Relaxed structures from a DFT study of interstitial H near the interface of SiO2 on the polar faces of 4H-SiC (model 3)

They can include metastable forms and reference structures, such as a clean host or a free molecule. Learned potentials proposed many of the starting structures, and made any amorphous part.

A periodic cell (C91H8O62Si119), relaxed in r2SCAN:
280
Lattice="11.0972 0 0 -0.4268 11.089 0 -0.2774 0.1456 26.3739" pbc="T T T"
C 3.226 7.517 0.53
C 4.075 4.519 0.595
C 5.438 9.693 0.627
C 2.304 10.501 0.6
C 7.947 0.826 0.689
C 4.964 1.571 0.68
C 1.936 2.216 0.75
C 10.073 3.044 0.722
C 7.083 3.785 0.667
C 1.101 5.252 0.714
C 6.25 6.731 0.742
C 9.236 5.995 0.782
C 0.244 8.211 0.754
C 8.409 8.981 0.858
C 10.926 0.083 1.108
Si 2.818 5.776 1.23
Si 1.964 8.759 1.211
Si 4.077 10.923 1.187
Si 9.616 1.347 1.309
Si 6.656 2.059 1.299
Si 3.678 2.795 1.254
Si 0.684 3.52 1.302
Si 8.788 4.274 1.31
Si 5.795 5.005 1.286
Si -0.161 6.481 1.34
Si 7.952 7.209 1.345
Si 4.956 7.981 1.257
Si 7.087 10.214 1.361
Si 1.583 0.557 1.49
Si 10.103 9.397 1.459
C 2.84 5.759 3.147
C 4.115 10.914 3.14
C 9.681 1.296 3.238
C 6.675 2.048 3.192
C 3.683 2.791 3.168
C 0.709 3.517 3.2
C 8.809 4.26 3.206
C 5.813 5.003 3.181
C -0.143 6.48 3.226
C 7.963 7.23 3.229
C 4.962 7.969 3.164
C 1.992 8.711 3.159
C 7.109 10.184 3.233
C 1.566 0.552 3.337
C 10.123 9.435 3.326
Si 6.239 0.32 3.824
Si 3.298 1.064 3.843
Si 8.374 2.547 3.839
Si 5.391 3.282 3.818
Si 2.417 4.03 3.81
Si 10.528 4.753 3.841
Si 7.526 5.493 3.833
Si 4.539 6.243 3.806
Si 1.573 6.987 3.817
Si 6.669 8.452 3.837
Si 3.689 9.199 3.808
Si 0.289 1.808 3.88
Si 9.674 7.69 3.883
Si 0.739 9.909 3.912
Si 8.817 10.664 3.882
C 6.258 0.311 5.725
C 3.289 1.06 5.742
C 8.401 2.528 5.733
C 5.408 3.274 5.715
C 2.426 4.022 5.716
C 10.541 4.754 5.738
C 7.542 5.489 5.729
C 4.553 6.235 5.71
C 1.579 6.978 5.727
C 6.683 8.443 5.732
C 3.7 9.191 5.721
C 0.293 1.8 5.766
C 9.683 7.705 5.768
C 0.73 9.918 5.794
C 8.829 10.662 5.766
Si 6.684 2.035 6.345
Si 5.83 5.002 6.344
Si 1.581 0.566 6.391
Si 9.684 1.3 6.376
Si 3.705 2.789 6.353
Si 0.728 3.529 6.373
Si 8.834 4.262 6.352
Si 2.853 5.744 6.355
Si -0.12 6.48 6.374
Si 7.968 7.215 6.365
Si 4.974 7.954 6.355
Si 2.01 8.688 6.391
Si 10.113 9.428 6.403
Si 7.113 10.164 6.366
Si 4.131 10.907 6.364
C 6.696 2.029 8.227
C 3.707 2.781 8.239
C 8.848 4.26 8.233
C 5.837 4.998 8.23
C 7.988 7.215 8.248
C 4.982 7.947 8.249
C 1.582 0.563 8.288
C 9.694 1.292 8.252
C 0.737 3.523 8.264
C 2.857 5.737 8.252
C -0.111 6.486 8.268
C 2.011 8.687 8.286
C 10.122 9.431 8.295
C 7.129 10.152 8.253
C 4.136 10.902 8.252
Si 7.132 3.764 8.833
Si 10.968 0.068 8.928
Si 7.985 0.793 8.861
Si 4.979 1.545 8.868
Si 2.017 2.292 8.914
Si 10.125 3.014 8.873
Si 4.128 4.5 8.88
Si 1.159 5.249 8.908
Si 9.278 5.991 8.877
Si 6.281 6.725 8.866
Si 3.283 7.449 8.917
Si 0.309 8.206 8.941
Si 8.419 8.928 8.918
Si 5.418 9.668 8.883
Si 2.436 10.412 8.914
C 7.987 0.777 10.735
C 7.146 3.761 10.697
C 6.3 6.723 10.744
C 10.968 0.072 10.84
C 4.978 1.541 10.755
C 2.028 2.295 10.824
C 10.132 3 10.753
C 4.129 4.496 10.775
C 1.161 5.248 10.81
C 9.303 5.991 10.764
C 3.283 7.44 10.831
C 8.439 8.915 10.834
C 5.426 9.657 10.771
C 2.442 10.413 10.813
C 0.322 8.217 10.864
Si 6.706 2.027 11.289
Si 8.866 4.255 11.313
Si 5.859 4.992 11.306
Si 1.593 0.566 11.443
Si 9.652 1.299 11.431
Si 0.725 3.522 11.415
Si 8.009 7.167 11.436
Si 5.007 7.924 11.398
Si 7.138 10.147 11.396
Si 4.16 10.898 11.404
Si 3.745 2.786 11.468
Si 2.859 5.708 11.478
Si -0.099 6.486 11.467
Si 2.037 8.703 11.498
Si 10.136 9.445 11.519
C 6.708 2.004 13.1
C 8.901 4.264 13.136
C 5.852 4.992 13.121
C 1.602 0.595 13.327
C 0.701 3.524 13.296
C 5.022 7.885 13.274
C 7.133 10.119 13.274
C 4.192 10.891 13.294
C 9.605 1.306 13.357
C 3.785 2.789 13.448
C 2.863 5.68 13.44
C -0.066 6.495 13.389
C 8.022 7.119 13.362
C 2.078 8.727 13.438
C 10.152 9.468 13.484
Si 6.327 0.346 13.806
Si 0.233 1.8 13.848
Si 3.357 1.033 13.926
Si 8.277 2.663 13.866
Si 5.642 3.309 13.895
Si 10.51 4.767 13.896
Si 7.53 5.274 13.884
Si 4.633 6.138 13.879
Si 6.736 8.359 13.851
Si 2.381 3.918 14.048
Si 1.653 6.998 14.046
Si 9.711 7.691 14.021
Si 3.853 9.165 13.981
Si 8.775 10.665 14.01
Si 0.808 9.999 14.081
C 7.16 3.738 15.113
O 6.492 0.588 15.423
O 3.427 0.86 15.549
O 0.091 1.858 15.462
O 10.221 4.834 15.528
O 4.878 5.909 15.486
H 9.693 7.656 15.504
O 6.709 8.248 15.475
O 4.232 9.138 15.613
O 8.471 10.667 15.646
O 2.045 3.63 15.68
O 1.807 7.174 15.683
O 1.035 10.244 15.726
H 7.167 3.73 16.198
Si 1.014 2.635 16.532
Si 5.557 8.73 16.509
Si 7.14 11.098 16.496
Si 2.421 0.168 16.612
Si 10.537 4.878 17.115
Si 4.764 5.998 17.094
Si 1.917 6.722 17.237
O 6.301 9.942 17.291
O 1.708 1.439 17.352
O -0.002 3.412 17.521
O 0.639 5.839 17.511
O 3.225 5.824 17.5
O 5.242 7.5 17.511
O 8.005 1.13 17.559
O 5.589 4.819 17.821
O 2.773 10.547 17.821
O 9.361 5.494 18.042
O 1.893 7.835 18.408
Si 7.741 1.596 19.072
O 7.171 3.12 19.072
Si 5.848 4.052 19.232
O 10.574 7.641 19.405
Si 2.657 10.526 19.441
Si 9.667 6.281 19.457
O 4.591 3.132 19.668
Si 0.973 8.213 19.704
O 6.655 0.624 19.791
O 1.225 9.822 19.83
O 9.122 1.47 19.931
O 3.896 9.586 19.91
O 8.224 6.745 19.984
O 3.189 0.913 20.105
O 6.1 5.195 20.348
O 10.398 5.185 20.415
O 5.917 7.862 20.478
Si 3.97 2.149 20.82
Si 6.833 6.57 20.77
Si 4.818 8.906 21.048
O 1.4 7.601 21.151
Si 6.387 0.544 21.403
Si 9.191 1.598 21.552
O 5.178 1.559 21.728
O 3.003 3.025 21.765
O 5.605 10.107 21.814
O 9.393 3.164 21.861
Si 10.351 4.457 21.859
O 3.862 8.057 22.024
O 7.756 1.056 22.119
O 2.801 5.651 22.08
O 10.367 0.777 22.312
O 7.18 6.449 22.349
Si 2.504 7.232 22.274
O 0.712 4.073 22.411
Si 2.311 4.202 22.613
O 9.66 5.487 22.881
O 9.007 9.721 23.421
Si 8.273 6.038 23.452
Si 9.826 11.103 23.749
O 2.056 7.563 23.836
O 2.67 4.17 24.211
O 3.258 0.47 24.288
O 8.738 7.323 24.298
O 7.641 5.043 24.532
O 6.561 8.708 24.521
Si 8.174 8.803 24.453
O 0.146 10.898 24.502
O 5.238 3.999 24.622
O 4.053 9.03 24.628
O 6.059 11.156 24.648
O 9.224 0.838 24.709
O 7.335 2.498 24.65
O 4.116 6.343 24.74
Si 3.224 7.687 25.003
Si 3.901 4.766 25.096
Si 5.415 9.732 25.134
Si 2.01 0.377 25.19
Si 7.685 1.032 25.198
Si 6.746 3.883 25.183
O 1.463 1.904 25.756
O 8.603 9.435 25.881
H 4.669 1.709 25.951
H 9.81 3.168 25.998
H 0.772 5.396 25.988
H 6.024 6.87 26.021
H -0.119 8.387 26.034
H 8.979 6.157 26.068

A periodic cell (C182H17O124Si238, charge +1), relaxed in HSE06:
561
Lattice="10.6704 11.089 0 -11.524 11.089 0 -0.2774 0.1456 26.3739" pbc="T T T"
C 4.126 4.5 0.599
C 3.271 7.482 0.597
C 3.683 15.581 0.619
C 2.845 18.566 0.589
C 0.029 0.051 0.747
C 1.95 2.179 0.738
C -0.974 3.013 0.734
C 1.153 5.218 0.748
C -5.591 9.637 0.686
C 5.501 9.652 0.697
C -3.494 11.871 0.685
C 7.599 11.881 0.677
C -6.496 12.611 0.699
C 4.596 12.618 0.719
C -1.397 14.1 0.741
C -4.385 14.852 0.676
C 6.696 14.854 0.694
C -1.805 5.968 0.792
C -4.793 6.705 0.773
C 6.312 6.712 0.766
C 0.332 8.172 0.794
C -2.588 8.977 0.811
C 8.497 8.976 0.823
C -8.691 10.409 0.826
C -0.392 11.139 0.758
C 1.528 13.277 0.764
C 0.722 16.309 0.754
C -2.232 17.055 0.803
C -0.099 19.259 0.792
C 2.431 10.403 0.87
Si -7.815 13.837 1.23
Si 0.722 3.493 1.341
Si -2.255 4.242 1.328
Si 2.864 5.727 1.273
Si -6.093 7.935 1.312
Si 5.015 7.938 1.316
Si -6.916 10.88 1.281
Si 4.214 10.898 1.323
Si -1.772 12.362 1.298
Si 9.342 12.354 1.282
Si -4.793 13.116 1.315
Si 6.311 13.121 1.328
Si 3.288 13.85 1.259
Si -2.679 15.334 1.334
Si -5.673 16.069 1.306
Si 5.412 16.071 1.32
Si 2.432 16.83 1.277
Si -0.11 6.447 1.375
Si -3.076 7.2 1.352
Si 2.023 8.633 1.394
Si -0.881 9.43 1.419
Si -3.928 10.175 1.376
Si 7.179 10.188 1.383
Si 0.292 14.596 1.354
Si -0.537 17.546 1.377
Si -3.497 18.292 1.363
Si 1.598 19.745 1.371
Si -1.302 20.533 1.407
Si -9.904 11.63 1.617
Si 1.194 11.646 1.63
C 0.744 3.497 3.229
C -2.246 4.237 3.218
C 2.884 5.729 3.178
C -3.084 7.215 3.233
C -6.093 7.939 3.204
C 5.007 7.941 3.203
C -3.933 10.158 3.242
C 7.162 10.164 3.248
C -6.932 10.885 3.194
C 4.165 10.888 3.213
C -1.796 12.361 3.206
C 9.299 12.364 3.202
C -4.799 13.109 3.199
C 6.297 13.11 3.209
C -7.805 13.849 3.157
C 3.29 13.849 3.175
C 0.317 14.586 3.237
C -2.672 15.324 3.222
C -5.666 16.067 3.193
C 5.425 16.068 3.204
C 2.453 16.819 3.184
C -3.511 18.303 3.24
C -0.1 6.458 3.252
C 2.038 8.667 3.263
C -0.922 9.425 3.285
C -0.528 17.548 3.256
C 1.61 19.754 3.257
C -1.353 20.513 3.282
C -9.913 11.631 3.407
C 1.188 11.626 3.409
Si 2.456 3.997 3.828
Si -3.525 5.474 3.842
Si 4.583 6.211 3.835
Si -5.228 11.384 3.847
Si -3.091 13.598 3.843
Si 8.012 13.598 3.843
Si -6.092 14.343 3.818
Si 5.008 14.346 3.83
Si 2.028 15.094 3.838
Si -3.951 16.562 3.844
Si 4.151 17.305 3.84
Si 0.309 1.791 3.907
Si -0.535 4.733 3.863
Si 1.607 6.937 3.875
Si -1.376 7.692 3.884
Si -4.38 8.429 3.853
Si 6.723 8.431 3.856
Si -7.359 9.168 3.862
Si 3.743 9.165 3.872
Si -2.224 10.649 3.879
Si 8.879 10.652 3.877
Si 5.878 11.389 3.862
Si -8.183 12.135 3.882
Si 2.916 12.141 3.899
Si -0.12 12.883 3.914
Si -0.963 15.827 3.868
Si 1.18 18.034 3.875
Si -1.8 18.785 3.885
Si 0.338 20.974 3.943
Si 0.762 9.882 3.953
C 2.461 4 5.728
C -3.522 5.475 5.734
C 4.586 6.215 5.726
C -4.378 8.426 5.742
C 6.719 8.427 5.743
C -5.225 11.381 5.737
C 5.872 11.382 5.745
C -3.088 13.599 5.734
C 8.009 13.6 5.736
C -6.084 14.344 5.714
C 5.013 14.344 5.723
C 2.033 15.089 5.735
C -3.948 16.563 5.734
C 4.157 17.305 5.731
C 0.319 1.787 5.783
C -0.526 4.739 5.752
C 1.611 6.951 5.761
C -1.379 7.695 5.768
C -7.36 9.173 5.754
C 3.738 9.172 5.758
C 0.76 9.9 5.818
C -2.23 10.645 5.764
C 8.868 10.647 5.764
C -8.196 12.134 5.766
C 2.9 12.133 5.775
C -0.107 12.874 5.785
C -0.953 15.828 5.756
C 1.183 18.04 5.763
C -1.806 18.784 5.77
C 0.332 20.989 5.814
Si -4.803 13.109 6.348
Si -5.659 16.07 6.348
Si 0.757 3.513 6.384
Si -2.234 4.243 6.357
Si 2.887 5.718 6.374
Si -0.097 6.463 6.389
Si -3.092 7.199 6.369
Si -6.086 7.936 6.372
Si 5.014 7.933 6.373
Si 2.04 8.667 6.413
Si -0.956 9.413 6.415
Si -3.944 10.147 6.371
Si 7.157 10.147 6.374
Si -6.928 10.893 6.381
Si 4.171 10.893 6.388
Si -9.914 11.641 6.403
Si 1.183 11.641 6.41
Si -1.813 12.371 6.385
Si 9.286 12.373 6.384
Si 6.297 13.112 6.354
Si -7.784 13.861 6.366
Si 3.313 13.864 6.374
Si 0.33 14.603 6.388
Si -2.662 15.331 6.358
Si 5.437 16.073 6.352
Si 2.459 16.811 6.379
Si -0.523 17.554 6.391
Si -3.516 18.288 6.369
Si 1.613 19.758 6.411
Si -1.381 20.503 6.414
C -2.225 4.248 8.234
C -3.083 7.202 8.248
C -4.804 13.106 8.227
C 6.294 13.107 8.23
C -7.791 13.86 8.244
C 3.306 13.861 8.249
C -2.652 15.336 8.235
C -5.662 16.073 8.23
C 5.436 16.074 8.233
C -3.51 18.291 8.248
C 0.762 3.513 8.269
C 2.883 5.723 8.26
C -0.089 6.475 8.274
C -6.088 7.933 8.257
C 5.01 7.932 8.256
C 2.035 8.674 8.296
C -0.952 9.419 8.3
C -3.94 10.139 8.254
C 7.158 10.139 8.255
C -6.935 10.891 8.26
C 4.162 10.89 8.263
C -9.918 11.642 8.293
C 1.178 11.642 8.297
C -1.807 12.368 8.255
C 9.29 12.368 8.255
C 0.335 14.601 8.272
C 2.456 16.813 8.264
C -0.516 17.564 8.276
C 1.609 19.764 8.296
C -1.378 20.508 8.3
Si -3.94 3.753 8.832
Si -4.368 14.84 8.83
Si 2.041 2.282 8.916
Si -0.95 3.002 8.871
Si 4.152 4.487 8.884
Si 1.181 5.238 8.909
Si -1.797 5.979 8.878
Si -4.789 6.712 8.865
Si 6.309 6.71 8.864
Si 3.307 7.436 8.92
Si 0.33 8.195 8.945
Si -2.654 8.914 8.919
Si -5.653 9.657 8.882
Si 5.446 9.656 8.882
Si -8.639 10.402 8.915
Si 2.458 10.401 8.917
Si -0.535 11.146 8.931
Si 10.564 11.146 8.929
Si -3.516 11.87 8.858
Si 7.583 11.87 8.859
Si -6.521 12.624 8.868
Si 4.577 12.625 8.87
Si 1.614 13.371 8.919
Si -1.377 14.091 8.873
Si 3.726 15.578 8.887
Si 0.754 16.328 8.912
Si -2.224 17.067 8.878
Si 2.88 18.527 8.922
Si -0.096 19.285 8.945
Si -3.079 20.003 8.919
C -0.948 2.992 10.746
C -3.935 3.755 10.691
C -4.779 6.716 10.738
C -3.521 11.858 10.727
C 7.577 11.858 10.727
C -6.531 12.624 10.748
C 4.566 12.624 10.749
C -1.375 14.081 10.747
C -4.362 14.843 10.69
C -5.206 17.804 10.737
C -0.114 0.066 10.836
C 4.144 4.489 10.773
C 1.176 5.243 10.805
C -1.778 5.984 10.758
C 3.298 7.433 10.825
C -2.641 8.904 10.828
C -5.655 9.65 10.764
C 5.443 9.65 10.762
C -8.642 10.407 10.807
C 2.454 10.406 10.806
C -0.541 11.155 10.836
C -9.479 13.379 10.821
C 1.618 13.379 10.823
C 3.717 15.579 10.776
C 0.749 16.332 10.807
C -2.205 17.073 10.759
C 2.871 18.522 10.828
C -3.068 19.993 10.828
C 0.337 8.211 10.86
C -0.09 19.3 10.862
Si -2.216 4.248 11.301
Si -5.223 4.986 11.297
Si -4.803 13.11 11.272
Si 6.295 13.111 11.273
Si -2.643 15.336 11.301
Si -5.65 16.075 11.294
Si 0.739 3.518 11.404
Si -3.074 7.158 11.43
Si -6.074 7.919 11.384
Si 5.024 7.919 11.381
Si -3.943 10.138 11.38
Si 7.155 10.138 11.379
Si -6.925 10.893 11.387
Si 4.171 10.892 11.384
Si -9.918 11.651 11.434
Si 1.179 11.65 11.434
Si -1.859 12.383 11.422
Si 9.24 12.383 11.421
Si 0.311 14.607 11.406
Si -3.5 18.247 11.429
Si 2.871 5.703 11.468
Si -0.086 6.48 11.458
Si -9.047 8.699 11.49
Si 2.05 8.698 11.488
Si -0.948 9.439 11.51
Si -7.763 13.869 11.463
Si 3.334 13.87 11.465
Si 2.444 16.793 11.472
Si -0.513 17.569 11.459
Si -1.375 20.529 11.511
C -2.188 4.26 13.121
C -5.241 4.993 13.109
C -4.808 13.09 13.079
C 6.289 13.09 13.079
C -2.615 15.349 13.12
C -5.668 16.082 13.106
C 7.141 10.113 13.25
C 0.709 3.527 13.282
C -6.068 7.885 13.255
C 5.029 7.886 13.251
C -3.955 10.113 13.252
C -6.904 10.889 13.27
C 4.19 10.888 13.265
C -9.917 11.686 13.314
C 1.18 11.686 13.314
C -1.915 12.396 13.345
C 9.183 12.397 13.344
C 0.281 14.615 13.284
C 2.864 5.683 13.424
C -0.061 6.495 13.375
C -3.069 7.11 13.352
C -9.014 8.73 13.424
C 2.083 8.729 13.421
C -7.727 13.877 13.44
C 3.37 13.877 13.441
C 2.437 16.771 13.429
C -0.488 17.584 13.376
C -3.496 18.199 13.351
C -0.94 9.466 13.467
C -1.369 20.557 13.469
Si 0.238 1.805 13.831
Si -2.816 2.661 13.843
Si 4.632 6.145 13.846
Si -4.355 8.355 13.83
Si 6.742 8.355 13.828
Si -5.195 11.428 13.765
Si 5.898 11.426 13.757
Si -0.189 12.893 13.832
Si -3.243 13.751 13.843
Si -0.584 4.769 13.881
Si -3.561 5.269 13.864
Si -8.162 12.119 13.91
Si 2.934 12.119 13.909
Si -5.874 14.396 13.871
Si 5.223 14.395 13.873
Si -1.011 15.858 13.88
Si -3.988 16.358 13.862
Si 4.206 17.232 13.853
Si 2.389 3.921 14.028
Si 1.65 7.005 14.027
Si -1.383 7.69 14.003
Si -7.238 9.167 13.955
Si 3.859 9.166 13.952
Si -2.318 10.666 13.986
Si 8.777 10.668 13.986
Si 1.962 15.009 14.031
Si 1.223 18.093 14.03
Si -1.81 18.779 14.003
Si -10.29 10.002 14.06
Si 0.808 10.001 14.059
C -3.934 3.735 15.085
C -4.362 14.826 15.084
O 0.088 1.884 15.442
O 6.018 11.645 15.371
O -5.057 11.656 15.379
O -0.338 12.966 15.442
O -0.888 4.846 15.513
O -6.243 5.935 15.463
O 4.85 5.947 15.455
H -1.402 7.661 15.485
O -4.385 8.251 15.453
O 6.712 8.254 15.451
O -8.102 11.937 15.532
O 2.995 11.939 15.531
O -1.317 15.933 15.51
H -1.831 18.75 15.485
O -6.86 9.144 15.584
O 4.235 9.142 15.581
O -2.631 10.674 15.619
O 8.455 10.687 15.619
O 2.05 3.646 15.658
O 1.769 7.209 15.664
O -10.086 10.258 15.704
O 1.016 10.255 15.704
O 1.62 14.732 15.661
O 1.341 18.294 15.667
H -3.931 3.729 16.169
H -4.359 14.821 16.168
Si -3.975 11.097 16.441
Si 7.105 11.104 16.434
Si 1.014 2.662 16.504
Si -5.538 8.741 16.476
Si 5.558 8.742 16.474
Si 0.583 13.747 16.506
Si -9.131 11.27 16.584
Si 1.969 11.269 16.583
Si 4.708 6.05 17.049
Si -0.578 4.898 17.097
Si -1.011 15.985 17.094
Si 4.285 17.135 17.058
Si 1.864 6.773 17.218
Si 1.436 17.857 17.222
O -4.79 9.947 17.26
O 6.304 9.948 17.26
O 1.275 12.548 17.322
O -9.822 12.552 17.32
O 7.463 12.296 17.443
O 0.013 3.447 17.501
O 0.589 5.893 17.497
O 3.177 5.891 17.476
O -5.873 7.528 17.488
O 5.224 7.529 17.487
O -3.586 12.268 17.466
O -0.425 14.531 17.498
O 0.163 16.971 17.496
O 2.752 16.978 17.48
O -8.391 10.549 17.813
O 2.719 10.548 17.807
O -6.027 15.939 17.762
O 5.077 15.945 17.788
O -1.758 5.496 18.039
O -2.197 16.594 18.022
O 1.834 7.863 18.416
O 1.397 18.947 18.416
Si -3.908 12.757 18.946
Si 7.173 12.751 18.94
O -4.497 14.257 18.966
O 6.623 14.268 19.006
Si -5.805 15.181 19.165
Si 5.313 15.197 19.196
Si -1.468 6.288 19.449
O -0.57 7.655 19.438
Si -8.526 10.547 19.424
Si 2.592 10.543 19.417
Si -1.901 17.373 19.44
O -1.014 18.746 19.433
O -7.06 14.258 19.602
O 4.057 14.276 19.641
Si 0.926 8.231 19.715
O -4.966 11.769 19.686
O 6.088 11.783 19.671
O 8.571 12.641 19.75
Si 0.487 19.313 19.717
O -9.94 9.833 19.841
O 1.172 9.84 19.839
O -2.523 12.739 19.789
O -7.268 9.643 19.92
O 3.839 9.621 19.918
O -2.919 6.729 19.981
O -3.352 17.783 20.006
O -8.475 12.041 20.068
O 2.653 12.035 20.062
O -5.087 5.233 20.32
O -5.543 16.301 20.296
O -0.71 5.208 20.404
O -1.119 16.278 20.359
O -5.225 7.888 20.493
O 5.865 7.853 20.544
Si -7.676 13.28 20.745
Si -4.317 6.581 20.759
Si 3.428 13.28 20.76
Si -4.756 17.622 20.775
Si -6.321 8.951 21.029
Si 4.787 8.95 21.041
O 1.382 7.647 21.174
O 0.943 18.714 21.166
Si -5.237 11.699 21.29
Si 5.858 11.707 21.281
Si 8.655 12.711 21.353
Si -2.48 12.824 21.392
O -6.491 12.642 21.65
O -5.509 10.171 21.745
O 5.6 10.176 21.738
O 4.602 12.636 21.677
O -8.577 14.173 21.744
O -1.552 3.086 21.783
Si -0.728 4.459 21.83
O 2.495 14.139 21.757
Si -1.168 15.617 21.826
O -2.122 14.317 21.851
O -7.277 8.139 22.037
O 9.666 11.626 21.981
O -1.401 11.798 22.022
O -3.918 12.34 21.985
O 7.184 12.343 21.954
O 2.837 5.739 22.106
O 3.816 8.197 22.09
O 2.377 16.79 22.093
O -3.971 6.418 22.336
Si 2.488 7.307 22.3
O -4.425 17.393 22.349
Si 2.054 18.368 22.29
O 0.731 4.202 22.445
O 0.268 15.243 22.434
Si 2.33 4.287 22.615
Si 1.869 15.349 22.617
O -1.856 16.708 22.787
O -1.519 5.402 22.852
O 8.736 9.55 23.278
O -2.37 9.676 23.273
Si -2.872 6.003 23.428
Si 9.479 10.984 23.441
Si -1.625 11.095 23.442
Si -3.283 17.037 23.422
O 2.029 7.625 23.874
O 1.616 18.671 23.859
O -11.252 11.009 24.125
O -0.137 11.045 24.124
O 2.743 4.223 24.198
O -2.359 7.299 24.234
O 2.259 15.272 24.206
Si -3.013 8.733 24.425
Si 7.979 8.715 24.434
O 8.553 11.835 24.443
O -3.678 15.877 24.449
O -3.028 18.309 24.363
O -3.481 5.044 24.549
O 6.356 8.694 24.495
O -2.48 11.957 24.501
O -4.61 8.57 24.565
O -6.207 15.29 24.605
O -7.103 9.071 24.693
O -5.09 11.042 24.673
O 5.875 11.191 24.712
O -4.476 13.466 24.69
O 6.829 13.578 24.675
O 4.803 15.107 24.652
O 4.109 6.446 24.767
O 3.835 9.233 24.773
O 3.664 17.456 24.772
Si 3.942 4.849 25.109
Si -7.91 7.701 25.052
Si 3.166 7.724 25.073
Si 3.473 15.878 25.119
Si -5.687 9.631 25.211
Si 5.342 9.745 25.221
H 2.426 10.266 25.159
Si -3.939 12.062 25.212
Si 7.158 12.105 25.198
Si -4.751 14.947 25.195
Si 6.307 14.979 25.22
Si -10.714 11.477 25.565
Si 0.27 11.572 25.572
O 1.352 1.96 25.714
O 0.937 13.066 25.724
O -2.526 9.411 25.803
O 8.475 9.396 25.802
O -9.361 10.552 25.794
O 1.749 10.607 25.793
H -1.218 3.181 26.01
H 0.821 5.354 26.024
H 6.058 6.864 26.046
H -6.762 12.738 25.975
H 4.337 12.754 25.996
H -1.649 14.278 26.018
H 0.391 16.448 26.03
H -2.051 6.13 26.076
H -5.051 6.844 26.053
H 0.04 8.315 26.071
H -2.483 17.22 26.088
H -0.378 19.412 26.069
